DFT results

low-density amorphous structure of InGaZnO$_{4}$ at 5.53 grams per cubic centimetre, O atom (bonded to 3 In and 1 Zn; 3.78 Å from the defect) at an O vacancy (charge +2; the missing O was bonded to 3 In and 1 Zn; nearest metals In at 2.2 Å, In at 2.4 Å, In at 2.8 Å, In at 3.3 Å and Zn at 3.5 Å) by DFT (r2SCAN) (remark: not checked against measurements; a learned potential made the glass; includes a lasting rearrangement of the glass; without the cell's charged background, about 0.2 eV higher per unit of positive charge; with the core hole its sign may differ) → initial-state contribution to the O 1s binding energy shift from the average over O atoms in the defect-free film 0.31 eV, ΔE$_{B}$(O 1s, initial state) with respect to the same site in the defect-free cell 0.07 eV